With HSE06 on r2SCAN geometries, we obtain for a Zn atom (bonded to 4 O at 1.90 to 1.98 Å) in a-InGaZnO$_4$ (low density, 4.75 g/cc) (undefected host, quenched structure no. 4) (remark: such values missed their lab check; a learned potential made the glass) a nuclear quadrupole coupling constant C_Q of ⁶⁷Zn of -5.7 MHz.